* iPrOH adsorbed on hydroxylated monoclinic HfO2(001), with 7.6 bridging OH per nm², coverage 0.95 per nm², intact: r2SCAN+rVV10 closest bonding distance of adsorbate O to surface Hf 2.34 Å, H-bond distance (shortest), adsorbate O-H donor, H···O acceptor 1.92 Å, maximum adsorption-induced C–O bond length change 0.025 Å, maximum adsorption-induced O–H bond length change 0.024 Å